Task: estimate the r2SCAN-D4//ωB97X-D3(BJ) result for the gas-phase dissociative electron attachment e⁻ + SiCl2(NMe2) → SiCl2 + NMe2⁻ (remark: not checked against measurements).
Answer: thermochemical threshold E$_{th}$(0 K) 1.93 eV

Q: What does ωB97M-V//ωB97X-D3(BJ) give for an intermediate of the gas-phase ligand exchange Al(CH3CH(CH3)O)(CH3)2 + AlH3 → AlH(CH3)2 + AlH2(CH3CH(CH3)O) (singlet, with both the old and the new bonds) (remark: not checked against measurements)?
A: The ΔH_298 with respect to the isolated reactants is -188.3 kJ mol⁻¹.

Task: estimate the ωB97M-V//r2SCAN+rVV10 result for iPrNH2 adsorbed on α-cristobalite SiO2(101) with 4.9 single silanols per nm² (coverage 0.61 per nm², intact) (remark: the same calculation in r2SCAN+rVV10 missed its lab check).
Answer: adsorption energy, negative when adsorption is favourable -0.94 eV

Q: What does RPBE ΔSCF on r2SCAN+rVV10 geometries give for an N atom (bonded to 3 C) of gaseous ethyldimethylamine (NEtMe2) (isolated molecule)?
A: The N 1s ionization potential (IP, relative to vacuum, aligned to one experimental line) is 404.54 eV and the N 1s core-level shift with respect to N bound to 3 H atoms in gaseous NH$_3$ is -0.98 eV.

Q: What does DFT-HSE06 give for TiAl3-type HfGa$_3$ (r2SCAN structure)?
A: The specific Sharvin conductance, (001) plane is 0.457 ×10¹⁵ S/m², the specific Sharvin conductance, (100) plane is 0.522 ×10¹⁵ S/m², the specific Sharvin conductance, (110) plane is 0.479 ×10¹⁵ S/m², the specific Sharvin conductance, (101) plane is 0.520 ×10¹⁵ S/m² and the specific Sharvin conductance, (111) plane is 0.481 ×10¹⁵ S/m².

Task: estimate the r2SCAN+rVV10//rev-vdW-DF2 result for an adlayer of atomic H on Rh(111) (1.01 nm² cell) (remark: the slab's lower magnetic state isn't used).
Answer: mean formation energy per adsorbate at 1.0 per nm², against H$_2$(g) -0.64 eV, mean formation energy per adsorbate at 4.0 per nm², against H$_2$(g) -0.64 eV, mean formation energy per adsorbate at 6.0 per nm², against H$_2$(g) -0.63 eV, mean formation energy per adsorbate at 7.9 per nm², against H$_2$(g) -0.63 eV, mean formation energy per adsorbate at 9.9 per nm², against H$_2$(g) -0.62 eV and mean formation energy per adsorbate at 11.9 per nm², against H$_2$(g) -0.62 eV

Q: What does PBE0-D3(BJ)//ωB97X-D3(BJ) give for the gas-phase dissociative ionization e⁻ + CH2NMe2 → MeN=CH2⁺ + CH3 + 2 e⁻ (parent molecule: dimethylaminomethyl radical) (remark: not checked against measurements)?
A: The thermochemical threshold E$_{th}$(0 K) is 9.83 eV.

Task: estimate the harmonic transition-state theory on RPBE//rev-vdW-DF2 result for the reaction Ni(CO)* → Ni* + CO* on Al/Ni-terminated NiAl(110).
Answer: log10(k$_f$/s⁻¹) at 200 °C 3.2, log10(k$_f$/s⁻¹) at 300 °C 4.8, log10(k$_f$/s⁻¹) at 400 °C 5.9 and lg(k$_{rev}$/s⁻¹) at 300 °C, site-normalised, unit coverages 9.9

Q: What does DFT-r2SCAN give for vanadium (V, which isn't a vacancy) on Si's site in beta-Si3N4 (P63/m)?
A: The unpaired electron count at charge +1 is 0.0, the unpaired electron count at charge 0 is 1, the unpaired electron count at charge -1 is 2, the unpaired electron count at charge -2 is 3, the m$_{loc}$(V), q = 0, PAW-sphere projection is 0.97 μ_B and the m$_{loc}$(V), q = -1, PAW-sphere projection is 1.76 μ_B.

Task: estimate the r2SCAN+rVV10 result for restructured a-Al$_2$O$_3$ with OH groups after adsorption of 1.8 HCl molecules per nm² (1.11 nm² cell) (remark: a rebuilt layer, which a real surface needn't reach; one patch of a glass that a learned potential made).
Answer: vacuum-level shift ΔE$_{vac}$ from the unmodified surface, with the slab-interior potential as reference 0.73 eV

Q: What does PBEsol on r2SCAN+rVV10 geometries give for a free-standing (111) film of 5 cation layers cut from monoclinic (P21/c) HfO2 (with 2 H2O taken up on each face per 49 Å² cell) (remark: not checked against measurements; sensitive to the arrangement of H)?
A: The absolute difference in E$_{vac}$ between the top and bottom surfaces is 0.00 eV.

Q: What does HSE06 + Boltzmann transport with a constant relaxation time give for Ta$_2$Se$_3$ (#11) (r2SCAN structure, axes b < a < c) (remark: the same calculation in r2SCAN missed its lab check on Hall coefficients for a constant mean free path; a component's sign depends on the scattering that is assumed; so anisotropic that a polycrystal's value can lie far from the mean)?
A: The ordinary R$_H$ at 295 K (low-field limit, directional average, negative if electron-like) is 3.25 ×10⁻¹⁰ m³/C.

Q: What does rev-vdW-DF2 give for the reaction 8 Mo(s) + Zn(C2H5)2(g) → 4 Mo2C(s) + Zn(s) + 5 H2(g) (remark: this method missed its lab check, putting depositions too far uphill)?
A: The reaction energy (electronic) is -1.86 eV, the reaction free energy at 200 °C with each gas at 1 bar is -4.88 eV, the reaction free energy at 300 °C with each gas at 1 bar is -5.28 eV and the reaction free energy at 400 °C with each gas at 1 bar is -5.71 eV.

Q: What does r2SCAN+rVV10//rev-vdW-DF2 give for the reaction Al(C2H5)2Br* → Al(C2H5)2* + Br* on Al-terminated Al3Ta(110) (remark: this method puts whole depositions too far uphill)?
A: The ΔE$_{rxn}$ (species adsorbed separately) is 0.50 eV.

Q: What does PBE0-D3(BJ)//ωB97X-D3(BJ) give for gaseous Pd(allyl)2 (name: bis(allyl)palladium) (remark: not checked against measurements; the ion is at best metastable)?
A: The electron affinity (adiabatic) is -0.04 eV and the anion VDE is 0.74 eV.

Q: What does HISS give for H_i in a-InGaZnO$_4$ (quench rate 270 K/ps) (mean over sites) (remark: a learned potential made the glass; not checked against measurements; some of its traps are shallow in r2SCAN, and may ionise in a larger cell)?
A: The E$_{CBM}$ - E(+1/−1) is -0.22 eV and the position of the +1/-1 charge-state transition below the conduction band bottom, once each charge state has taken any downhill hop is -0.20 eV.